1. Ge, As_Ge–As_Ge pair, ground-state configuration in each charge state: DD-r2SCAN (remark: the pair may not be bound) elastic dipole P at charge +2, Fermi level at the valence band maximum, with Pij = P δij (positive for expansion of the host) 3.2 eV